HgGeTe2, sheet, +2.4% biaxial strain in its plane by HSE (remark: doubtful) => electron affinity χ 4.86 eV
MnCdCl4, nanosheet by HSE => electron affinity χ 3.19 eV
SnHgSeTe, nanosheet, under an in-plane biaxial strain of +2.25% by GGA-PBEsol (remark: doubtful) => electron affinity χ 4.67 eV
GeBiSbTe4, nanosheet, under an in-plane biaxial strain of +2% by WC (remark: doubtful) => electron affinity χ 4.59 eV
ZrPtSSe3, nanosheet by GGA-PBEsol (remark: doubtful) => electron affinity χ 4.90 eV
Zr2S3Se, nanosheet by GGA-PBEsol => electron affinity χ 5.34 eV
WSSe, sheet by GGA-PBE (remark: doubtful) => electron affinity χ 4.10 eV
GeI2, nanosheet, fixed SnI2 cell by DFT-LDA => electron affinity χ 4.84 eV
GeTiO3, sheet by GGA-PBEsol => electron affinity χ 3.96 eV
TlI, nanosheet, under an in-plane biaxial strain of +1% by GGA-PBE => electron affinity χ 2.63 eV
Bi3SbS6, nanosheet by PBE0@PBE (remark: doubtful) => electron affinity χ 4.77 eV
SnS2, nanosheet by HSEsol => electron affinity χ 5.02 eV